1. La6PS5 (space group C2/m), (010) surface, 18.6 Å film: r²SCAN+SOC work function 2.02 eV
2. tetragonal Y3Rh2Sn (space group P4/mmm, #123): r2SCAN lattice constant a 3.424 Å, lattice constant c 11.36 Å, density 7.373 g/cm³, mean distance to the nearest neighbour 3.011 Å, shortest distance between two atoms 2.943 Å
3. orthorhombic Li9SiGe2 (space group Immm, #71): optPBE-vdW density of states within about 0.4 eV of the Fermi level 0.343 states/eV per atom, energy of mixing from Li3Ge and Li3Si in the Fm-3m structure 0.098 meV/atom
4. LuO2 (space group C2/m): HSEsol calculated widest gap near the Fermi level 5.934 eV, calculated gap between filled and empty levels 5.934 eV
5. tetragonal W2MoAl (space group P42/mmc, #131), Zn_Al defect, site fraction 1/8: PBEsol density of states within about 0.4 eV of the Fermi level 0.387 states/eV per atom
6. tetragonal Ba2InO3F (100) (space group P4/nmm, #129), 4.2 Å thin film: PBEsol ionization energy 4.43 eV
7. monoclinic Pd2Ag5 (space group C2/m, #12), Cu_Ag defect (site 1 of 3), site fraction 1/20: r²SCAN+rVV10+SOC density of states within about 0.4 eV of the Fermi level 0.268 states/eV per atom
8. monoclinic CoPTe (space group P21/c, #14): r2SCAN volume 17.1 Å³ per atom
9. Al6S2OSe6 (space group Imm2): MACE-MPA-0 (machine-learned potential) formation energy -1.11 eV per atom
10. tetragonal IrO2 (space group P42/mnm, #136), Zr_Ir defect, site fraction 1/8: HSE06 substitution energy -7.22 eV
11. orthorhombic Ni5PdSi3 (space group Amm2, #38): MACE-MPA-0 (machine-learned potential) bulk modulus 186 GPa
12. orthorhombic Sc2Pd2Ga (001) (space group Immm, #71), 11.5 Å thin film: PBEsol work function 2.82 eV